Calculated properties

InGaZnO4 in a low-density amorphous state at 5.24 g/cm³, O atom (bonded to 2 Ga and 1 Zn at 1.80 to 1.95 Å), non-defective cell, melt-quench realization 2 / r²SCAN (remark: such values missed their lab check; a learned potential made the glass) / quadrupole coupling C_Q of ¹⁷O 5.00 MHz / field-gradient asymmetry η 0.76